PET-OMAD-S (machine-learned potential) gives monoclinic GaBAl₂N₂P₂ (Pm) a bulk elastic modulus of 138 GPa.
GGA-PBE gives the (101) surface of Ca3Cu2O4Cl2 (I4/mmm) (3.8 Å film) a work function Φ of 5.3 eV.
LDA gives a neutral vacancy on the Sn sublattice (V_Sn) (next to 6 S) in trigonal Sn₂S₃Te (P3m1) (periodic cell with 24 atoms) (remark: doubtful: the cell, or its vacuum, may be too small for this result) a density of states N(E) averaged over approximately EF ± 0.4 eV of 0.305 states/eV per atom.
r2SCAN+D4 predicts that rhombohedral Au₃NaK₂Sb₂ (R-3m) (remark: doubtful: it includes the strain energy of another functional's geometry) has an E_form of -0.4 eV/atom.
GGA-PBEsol predicts that the (110) surface of vacancy-ordered double perovskite Cs2PtBr6 (Fm-3m) (15.0 Å film) has an ionization potential of 6.3 eV.
GGA-PBEsol predicts that a neutral Co antisite on the Al site (Co_Al) (site 2 of 3) in orthorhombic Al₄Cu₂CoIr (Cmm2) (periodic cell with 32 atoms) has a mean outward NN displacement Δr around the defect of -0.012 Å and a max. displacement of host atoms of 0.064 Å.
optB88-vdW predicts that a (110) slab of tetragonal SnZnSb₂ (I-42d) (film thickness 4.4 Å) has an E_vac − E_CBM of 4.3 eV.
PBE+D3(BJ) gives N at the S position (N_S) (site 7 of 7) in monoclinic Sn₄S₇Se (Pm) (substituted fraction x = 1/14) a computed HOMO-LUMO energy gap ΔEHL of 0.000 eV.
GGA-PBEsol gives Fe2SnSi (P-6m2) a cell volume per atom of 15 Å3/atom.
GGA-PBEsol gives tetragonal AlIn₅P₆ (P-4m2) a lattice constant a of 4.109 Å and a c-axis length of 17.40 Å.
GGA-PBE predicts that a 2D form of PtMnSe₄ has an ionization potential of 5.3 eV.
GGA-PBE gives CoPdGeSi (P4mm) a single-crystal elastic constant C33 of 220.2 GPa, a single-crystal elastic constant C44 of 84.60 GPa and a Poisson's ratio νH in the Hill approximation of 0.374.